Calculations on a freestanding sheet of Pt$_3$V$_2$S$_3$Se$_7$ [Cm, monoclinic] (layer number N = 1) with rVV10 yield a formation energy of -0.4 eV atom⁻¹.
With r2SCAN+rVV10, we obtain for a neutral F vacancy in CdKCO$_3$F [P$\bar{6}$c2, hexagonal] (42-atom supercell, referenced to the pure elements) a formation enthalpy of 5.5 eV.
Calculations on L12 NbRu3 [Pm-3m] with PBEsol+SOC yield a D(E) averaged from about 0.4 eV below to about 0.4 eV above E$_F$ of 1.124 states/eV per atom.
With HSE06, we obtain for tetragonal CuAgAl$_{2}$Te$_{4}$ (copper silver aluminum telluride) [I-4] a G$_H$ of 21.55 GPa, an E$_{Hill}$ of 55.98 GPa, a ΔE$_{mix}$ vs. I$\bar{4}$2d CuAlTe$_2$ and I$\bar{4}$2d AgAlTe$_2$ of 5.96 meV/atom, a Poisson's ratio from the Hill-averaged bulk and shear moduli of 0.299, a polycrystalline longitudinal sound velocity of 3.786 km/s and an aggregate shear-wave velocity V$_S$ of 2.027 km/s.
With r2SCAN, we obtain for Cl incorporated on the Se sublattice (next to 3 Cu and 1 Ge) in orthorhombic copper germanium selenide [Imm2, orthorhombic] (1 of 15 replaced) a substitution energy E$_{sub}$ of 0.1 eV.
With MACE-MPA-0 (machine-learned potential), we obtain for Y$_4$La [R$\bar{3}$m, rhombohedral] (remark: without LO-TO splitting) a top zone-centre optical mode of 118 cm⁻¹.
Calculations on a neutral Nb vacancy in InRh$_4$NbMg$_2$ [P4/mmm, tetragonal] (calculated in a cell of 32 atoms) with SOGGA yield a D(E) averaged from about 0.4 eV below to about 0.4 eV above E$_F$ of 0.344 states/eV per atom.
With HSE06, we obtain for Ga incorporated on the Ta sublattice in wolframite-type scandium tantalate [P2/c, monoclinic] (1 of 4 replaced) a calculated widest DOS gap near the Fermi level E$_F$ of 3.337 eV, a calculated occupied-unoccupied gap of 1.888 eV, a total spin moment m$_s$ of the cell of 2 μ_B and a maximum atom-resolved spin moment of 0.818 μ_B.